Task: estimate the r2SCAN result for the 189Os Mössbauer spectrum of AcOsH5 (space group Cmcm).
Answer: Os quadrupole coupling constant 33.73 mm/s, Vzz(Os) 47.4 ×10²¹ V/m² and asymmetry parameter of the electric field gradient at Os 0.06

Task: estimate the r2SCAN result for the Mössbauer signal from 189Os nuclei in CaCoO₆Os (space group P312).
Answer: Os quadrupole coupling constant -11.95 mm/s, Vzz(Os) -16.8 ×10²¹ V/m² and asymmetry parameter of the electric field gradient at Os 0.10